Calculated properties

r2SCAN gives interstitial H at the (101) twin boundary in monoclinic HfO2 (q = +1, boundary area per solute 0.82 nm²) (remark: not checked against measurements; no finite-size charge correction) a most negative segregation energy from an interstitial site in bulk HfO2 (negative if segregation is favoured) of -0.15 eV.